AgTe3 (Im-3m, #229) | r2SCAN+rVV10 (remark: metallic, and in good metals electrons carry most of the heat) | Pugh ratio (K/G): 2.54 | longitudinal acoustic velocity: 3.54 km s⁻¹ | shear wave velocity: 1.80 km s⁻¹ | average acoustic velocity: 2.02 km s⁻¹ | θD: 198 K | κ_min: 0.43 W/(m K)
Sr2Mg2Zn3 (C2/m, #12) | DFT-r2SCAN | formation energy from the elements: -0.1 eV atom⁻¹
Sn6As2TeS3 (C2/m, #12) | r2SCAN+rVV10 | S-3p N(EF) per eV per S atom: 0.29
Cs3LaNp2Te6 (C2/m, #12) | r2SCAN+rVV10 | effective hole mass parallel to b: 2.9 m0 | m* of holes at 4° from the a-axis: 6.8 m0 | hole effective mass at 4° from the normal to the ab plane: 16 m0
CuMnSbO6 (P4_2nm, #102) | r2SCAN+U | number of 5p electrons per antimony atom in filled states: 1.0 | band center ε_5p − E_VBM of occupied Sb states: -5.13 eV | number of 2p electrons per oxygen atom in filled states: 5.0 | band center ε_2p − E_VBM of occupied O states: -3.03 eV
La8AuSn2 (C2/m, #12) | DFT-r2SCAN | ε′(633 nm): -5.3 | ε″(633 nm): 19
SnBi (P4/nmm, #129) | r2SCAN+rVV10 | interband imaginary permittivity ε″ at 3 eV: 21 | interband imaginary permittivity ε″ at 5 eV: 3.9
Cs2TlBr3 (C2/m, #12) | r2SCAN+rVV10 | band center ε_4p − E_VBM of occupied Br states: -1.04 eV
Ra3P6O6N8 (P-3, #147) | DFT-r2SCAN | shortest P–O distance: 1.53 Å | shortest P–N distance: 1.60 Å | shortest Ra–O distance: 2.80 Å
Y2NiAl8 (P4/mmm, #123) | DFT-r2SCAN | interband imaginary permittivity ε″ at 3 eV: 20 | interband imaginary permittivity ε″ at 5 eV: 8.5
CsTlI4 (P2_1/c, #14) | r2SCAN+rVV10 | shortest Tl–I distance: 2.79 Å | shortest Cs–I distance: 3.95 Å
Y5Pd4Si6 (Immm, #71) | DFT-r2SCAN | D(EF): 0.25 per eV per atom
ScNiRh2 (P4/mmm, #123) | DFT-r2SCAN | absorption cross section per unit volume of a small sphere in water from 400 to 700 nm: 14 μm²/μm³ | absorption cross section per unit volume of a small sphere in water from 700 to 1350 nm: 3.4 μm²/μm³
BeAlSiO4(OH) (P2_1/c, #14) | r2SCAN shifted to the HSE06 gap | lowest photon energy with direct absorption coefficient α_dir ≥ 1 μm⁻¹: 8.07 eV | calculated onset–gap separation (E_onset − E_gap): 0.54 eV | lowest photon energy with direct absorption coefficient α_dir ≥ 10 μm⁻¹: 8.83 eV | α at 589 nm (direct transitions only): 0.00 per μm | photovoltaic efficiency limit of a 0.5 μm film from direct optical transitions: 0.0 %
Zr2MoB2 (P4/mbm, #127) | DFT-r2SCAN | ε′(633 nm): 1.9 | ε″(633 nm): 14
Sc6Zn2ON (Fm-3m, #225) | DFT-r2SCAN | formation energy from the elements: -1.3 eV atom⁻¹
Tm6Ni2Sn (Immm, #71) | DFT-r2SCAN | interband imaginary permittivity ε″ at 0.5 eV: 77 | interband imaginary permittivity ε″ at 0.75 eV: 47 | interband imaginary permittivity ε″ at 1 eV: 38 | interband imaginary permittivity ε″ at 1.25 eV: 28 | interband imaginary permittivity ε″ at 1.5 eV: 23 | interband imaginary permittivity ε″ at 2 eV: 18
C6H9N5Pd (P-1, #2) | r2SCAN+rVV10 | electron effective mass m*: 6.30 m0
CuWO4 (P2_1/c, #14) | DFT-r2SCAN | single-crystal elastic constant C11: 321 GPa | single-crystal elastic constant C12: 179 GPa | single-crystal elastic constant C13: 101 GPa | single-crystal elastic constant C22: 295 GPa | single-crystal elastic constant C23: 139 GPa | single-crystal elastic constant C33: 293 GPa
MgAgIn (P-62m) | DFT-r2SCAN | bare Drude plasma energy: 6.49 eV | minimum Drude plasma frequency over polarization directions: 5.83 eV | ħω of the lowest plasmon: 9.87 eV | LSPR quality factor −ε′/ε″ (λ = 633 nm): 0.69 | percentage of solar radiation absorbed by an opaque slab: 21 % | luminous transmittance T_lum for a 10 nm thin film: 14 %
C16H6F10N2 (P-1) | r2SCAN+rVV10 shifted to the HSE06 gap | static index of refraction (electronic only): 1.74 | electronic contribution to the dielectric constant: 3.03 | refractive index at 589 nm: 1.80 | birefringence in the long-wavelength limit: 0.483 | Δn(589 nm): 0.581 | V-number: 15
V5Mo5Cr2 (C2/m, #12) | DFT-r2SCAN | mean Bader atomic volume of vanadium: 11.2 Å3 | mean Bader atomic volume of molybdenum: 17.1 Å3 | mean Bader atomic volume of chromium: 12.9 Å3
Hf3Mn2In (P4/mmm, #123) | DFT-r2SCAN | cell volume per atom: 18 Å³ per atom
Sr2PtAgAl4 (Amm2, #38) | DFT-r2SCAN | shortest Pt–Al distance: 2.54 Å | shortest Ag–Al distance: 2.63 Å | shortest Sr–Pt distance: 3.13 Å | shortest Sr–Ag distance: 3.18 Å
La4P3Te (P6_3/mmc, #194) | r2SCAN+rVV10 (remark: metallic, and in good metals electrons carry most of the heat) | Pugh ratio (K/G): 1.76 | longitudinal acoustic velocity: 4.83 km s⁻¹ | shear wave velocity: 2.75 km s⁻¹ | average acoustic velocity: 3.05 km s⁻¹ | θD: 295 K | κ_min: 0.61 W/(m K)
MgZrWO6 (P4_2nm, #102) | DFT-r2SCAN | zz component of the Mg electric-field-gradient tensor in its principal axis system: 0.38 ×10²¹ V/m² | EFG asymmetry parameter η at the Mg site: 0.33 | unsigned quadrupole coupling constant (QCC) of Mg: 1.82 MHz | highest Mg NQR frequency: 0.535 MHz | zz component of the Zr electric-field-gradient tensor in its principal axis system: 5.34 ×10²¹ V/m² | EFG asymmetry parameter η at the Zr site: 0.26
V4Co2C (Fd-3m, #227) | DFT-r2SCAN | formation energy from the elements: -0.3 eV atom⁻¹
Mg2Rh4InGe (P4/mmm, #123) | DFT-r2SCAN | interband imaginary permittivity ε″ at 3 eV: 12 | interband imaginary permittivity ε″ at 5 eV: 8.8
WCrIr2 (Pmm2) | DFT-r2SCAN | modulus of rigidity (G): 164 GPa | modulus of elasticity in tension: 415 GPa | negative ratio of transverse to axial strain: 0.27 | density ρ: 18 g cm⁻³ | bulk modulus (K): 295 GPa | elastic anisotropy (universal index): 0.18
Ni4Cu5 (I4/mmm, #139) | DFT-r2SCAN | D(EF): 0.84 per eV per atom
ScZr2Al (I4/mmm, #139) | DFT-r2SCAN | ρλ product along the least favorable axis: 26.6 ×10⁻¹⁶ Ω m²
C18H14N4O3 (P-1, #2) | r2SCAN+rVV10 | mean Bader atomic volume of carbon: 10.1 Å3 | mean Bader atomic volume of hydrogen: 5.6 Å3 | mean Bader atomic volume of oxygen: 17.0 Å3 | mean Bader atomic volume of nitrogen: 15.5 Å3